compound  space group  method  remark  ΔEf [eV/atom]  measured
lutetium niobate  P4/nbm  HSE06  -  -3.30  -
ZrNbGaC  P6₃mc  MACE-MPA-0 (machine-learned potential)  -  -0.66  -
Ti₃RuZn₄  P4/mmm  PBEsol  -  -0.26  -
Hf₃Ru₂Cu  P4/mmm  r²SCAN+rVV10  -  -0.60  -
TaNi2In  Fm-3m  SOGGA  -  -0.22  -
Zr₃Ru₆Sn₂Ge  Immm  r²SCAN-L  -  -0.59  -
zinc diarsenide  P3̄m1  LDA  -  0.08  ZnAs2 (P21/c): formation enthalpy -7.6 kcal/mol (298 K)
TaMoCN  Pmm2  r2SCAN  -  -0.76  -
CaLa₃Fe₄C₄  I4mm  BEEF-vdW  -  -0.15  -
MnCuAl  P4/nmm  PBEsol  -  -0.23  -
Sr₃BAsO₃  P6₃/mmc  TPSS  doubtful: it includes the strain energy of another functional's geometry  -2.42  -
LaYAgZn  F4̄3m  mBEEF  -  -0.36  -